Computed values

La32PN31 in Pm-3m was studied in hybrid DFT (HSE06), where its theoretical bandgap energy equals 0.7 eV.